Computed values

| Formula | Symmetry | System | Method | Remark | Result |
|---|---|---|---|---|---|
| ThPd$_2$Si$_2$ | I4/mmm | (100) facet, 8.4 Å thick layer | r2SCAN | - | calculated electronic band gap 0.00 eV |
| ordered Mg$_{0.75}$Zn$_{0.25}$Cl$_2$ | P1 | - | LAK | doubtful | orientationally averaged effective hole mass (harmonic average) 2.181 m0 |
| ZrTiSi2 | Pmn21 | Hf substituting for Zr, under -3% of biaxial strain in the (001) plane (on the ordered crystal's own axes), 25% Hf | PBE | - | unit-cell parameter a 3.616 angstrom; unit-cell edge length b 6.568 angstrom; cell parameter along the c axis 5.254 angstrom; average bond length at the dopant site (7 nearest neighbors) 2.738 angstrom; lattice volume change on a per-atom basis -0.228 % |
| KTiZrSnO$_6$ | Cm | - | PBEsol | doubtful: the average over energy may be far from the value at the Fermi level itself, and can even change the other way | mean density of states in a window of roughly ±0.4 eV centred on E$_F$ 0.247 states/eV per atom |
| LiI | - | slab cut parallel to the (001) plane, thickness ≈ 15 Å | r²SCAN+rVV10 | - | VBM depth below vacuum 6.26 eV |
| gray antimony (Sb) | - | - | PBEsol | - | mean density of states in a window of roughly ±0.4 eV centred on E$_F$ 0.254 states/eV per atom |
| LiCuClBr | P3m1 | (11-20) facet, 3.9 Å thick layer | HSE06 | - | electron affinity 2.17 eV |
| IrTe2 | Pa-3 | neutral Ir vacancy, 24-atom cell, Te-rich | MACE-MPA-0 (machine-learned potential) | - | E$_f$ -0.70 eV |
| NbRe$_3$S$_4$Te$_4$ | R3m | neutral sulfur antisite on the rhenium site, periodic cell with 24 atoms | PBEsol | - | mean density of states in a window of roughly ±0.4 eV centred on E$_F$ 0.394 states/eV per atom |
| face-centered cubic La | - | (001) facet, 20.4 Å thick layer | PBEsol | - | mean nearest-neighbour (NN) spacing 3.545 angstrom; slab thickness d between the centres of the outermost atoms 17.51 angstrom; min. internuclear distance 3.516 angstrom |
| ordered Si$_{1.5}$Ge$_{1.5}$N$_4$ | Pm | - | HSE06+D3(BJ) | - | calculated widest gap in the density of states around E$_F$ 4.880 eV; calculated HOMO-LUMO gap 4.880 eV |
| PbTiCl$_6$ | R3 | nanosheet, thickness of 2 layers | HSE03 | doubtful: the cells may differ in a second way, such as a distortion that only some of them made, so their differences needn't come from the stated change | VBM depth below vacuum 8.33 eV |
| Au2Ni3Sn2 | C2/m | (001) surface, 5.0 Å film | PBE | - | WF 4.34 eV |
| ordered InSe$_{0.5}$S$_{0.5}$ | Pmn2$_1$ | (100) facet, 8.1 Å thick layer | PBEsol | - | γ$_{surf}$ 0.26 J/m2 |
| Ge | - | (001) facet, 7.2 Å thick hydrogen-passivated film | LDA | - | VBM depth below vacuum 5.15 eV |
| FeSe | P63/mmc | As substituting for Se, 25% As | PBEsol | doubtful | unit-cell parameter a 3.666 angstrom; average bond length at the dopant site (6 nearest neighbors) 2.427 angstrom; lattice volume change on a per-atom basis -3.120 % |